Simulation summary

[r2SCAN+rVV10] SiO2 (amorphous, surface OH: 4.1 nm⁻²), band of the N-C stretch of CH3 bonded to N (mixed with the N-C stretch of CH2 bonded to C and N; the highest in wavenumber of 3 such; one mode per cell) at the reacting site after the step O-H* + Hf(NEtMe)4 → O-Hf(NEtMe)3* + HNEtMe, 1.5 nm² cell (remark: not checked against measurements; one small patch, and a learned potential made the glass; the product may have lower forms): infrared intensity (per cell, field normal to the surface) = 24 km/mol
[DFT-PBEsol] (001) facet of monoclinic HfO2 hydroxylated to 7.6 bridging OH sites per nm², band of the bend of OH bonded to two Hf (the higher in wavenumber of 2 such; one mode per cell) at the reacting site before the step O-H* + O-MoO2Cl* → (O)2MoO2* + HCl (earlier: MoO2Cl2 binds at O-H and loses Cl as HCl), 1.1 nm² cell (remark: not checked against measurements; rough, from few k-points): infrared intensity (per cell, summed over both in-plane directions) = 140 km/mol
[r2SCAN+rVV10] β-Si3N4(0001) with 6.0 NH2 and 6.0 NH per nm², band of the Si-N stretch of NH bonded to Hf and Si (mixed with the motion of the slab's own bonds; twist of NH2 bonded to Hf and Si; 2 modes per cell) at the reacting site before the step N-Hf(NH2)(NMe2)2* + NH3 → N-Hf(NH2)2(NMe2)* + HNMe2 (earlier: Hf(NMe2)4 binds at N-H and loses NMe2 as HNMe2, then NH3 replaces the grafted group's NMe2 with NH2, releasing HNMe2), 1.5 nm² cell (remark: not checked against measurements): infrared intensity (per cell, field normal to the surface) = 85 km/mol
[r2SCAN+rVV10] clean Al(111) surface, band of the Al-Cl stretch of Cl bonded to Al and Mo (mixed with the Mo-Cl stretch of Cl bonded to Mo; one mode per cell) at the reacting site after the step MoO2Cl2 → MoO2Cl* + Cl*, 1.1 nm² cell (remark: not checked against measurements; this method's intensities are noisy here, and weak ones by twofold or more; the product may have lower forms): infrared intensity (per cell, field normal to the surface) = 0.9 km/mol
[r2SCAN+rVV10] bare amorphous InGaZnO4, band of the antisymmetric C-H stretch of CH3 bonded to Ga (2 modes per cell) at the reacting site after the step AlMe2* → AlMe* + Me* (earlier: AlMe3 monomer dissociates at its bond to Me), 1.2 nm² cell (remark: not checked against measurements; one small patch, and a learned potential made the glass; the product may have lower forms): infrared intensity (per cell, field normal to the surface) = 1.4 km/mol
[r2SCAN+rVV10] clean Ir(111) surface, band of the Ir-C stretch of CH2 bonded to C and Ir (mixed with the skeletal bend at CH2 bonded to two C; one mode per cell) at the reacting site after the step Ru(EtCp)2 → C14H17Ru* + H* (Ru(EtCp)2 dissociates at a C-H bond of an ethyl's CH3), 1.0 nm² cell (remark: not checked against measurements; the product may have lower forms): infrared intensity (per cell, field normal to the surface) = 0.0 km/mol
[rev-vdW-DF2] hydroxylated α-Al2O3(0001) surface with 15.3 bridging OH groups per nm², band of the bend of CH bonded to two C and Ru (mixed with the bend of OH bonded to two Al; the 5th highest in wavenumber of 5 such; 5 modes per cell) at the reacting site after the step O-H* + Ru(EtCp)2 → O-Ru(EtCp)* + EtCpH, 1.4 nm² cell (remark: not checked against measurements; the product may have lower forms): infrared intensity (per cell, field normal to the surface) = 87 km/mol
[rev-vdW-DF2] Si0.5Ge0.5(100)-(2×1), with one H on each dimer atom, band of the antisymmetric Hf-N stretch of N bonded to two C and Hf (mixed with the rock of CH3 bonded to N; symmetric N-C stretch of CH3 bonded to N; 2 modes per cell) at the reacting site after the step Si-H* + Hf(NMe2)4 → Si-Hf(NMe2)3* + HNMe2, 1.2 nm² cell (remark: not checked against measurements; one random arrangement of the alloy; the product may have lower forms): infrared intensity (per cell, field normal to the surface) = 0.1 km/mol
[DFT-PBEsol] clean Mo(110) surface, band of the bend of CH bonded to two C and N (mixed with the rock of CH3 bonded to C; C-C stretch of CH3 bonded to C; the lower in wavenumber of 2 such; 2 modes per cell) at the reacting site after the step SiH3(NiPr2) → SiH3* + NiPr2*, 1.1 nm² cell (remark: not checked against measurements; the product may have lower forms): infrared intensity (per cell, field normal to the surface) = 0.1 km/mol
[DFT-PBEsol] Si(100)-(2×1) with the dangling bond of each dimer atom saturated by H, band of the bend of SiH bonded to three Si (10 modes per cell) at the reacting site before the step Si-H* + MoCl5 → Si-MoCl4* + HCl, 1.2 nm² cell (remark: not checked against measurements): infrared intensity (per cell, field normal to the surface) = 0.7 km/mol
[rev-vdW-DF2] clean Ru(0001) surface, band of the Ru-C stretch of C bonded to O and Ru (2 modes per cell) at the reacting site after the step W(CO)5* → W(CO)4* + CO* (earlier: W(CO)6 dissociates at its bond to CO), 1.0 nm² cell (remark: not checked against measurements; the product may have lower forms): infrared intensity (per cell, field normal to the surface) = 2.3 km/mol
[DFT-PBEsol] zinc-blende ZnS(110), with one H2S for each top Zn, a third of them split into SH and H, band of the less bonded S-H stretch of hydrogen-bonded SH2 bonded to Zn (the higher in wavenumber of 2 such; one mode per cell) at the reacting site after the step S-H* + SiMe3(NMe2) → S-SiMe3* + HNMe2, 1.2 nm² cell (remark: not checked against measurements; the product may have lower forms): infrared intensity (per cell, field normal to the surface) = 7.6 km/mol
[DFT-PBEsol] fully H-covered Ge(111) surface (one terminal H per first-layer Ge), band of the symmetric C-H stretch of CH3 bonded to Si (3 modes per cell) at the reacting site after the step Ge-H* + SiMe3(NMe2) → Ge-SiMe3* + HNMe2, 1.2 nm² cell (remark: not checked against measurements; the product may have lower forms): infrared intensity (per cell, field normal to the surface) = 6.4 km/mol
[DFT-PBEsol] AlN(10-10) surface with each top-layer Al capped by one OH and each top-layer N by one H, band of the Al-O stretch of OH bonded to Al (mixed with the motion of the slab's own bonds; 2 modes per cell) at the reacting site after the step O-H* + SiMe3(NMe2) → O-SiMe3* + HNMe2, 0.9 nm² cell (remark: not checked against measurements; the product may have lower forms): infrared intensity (per cell, field normal to the surface) = 42 km/mol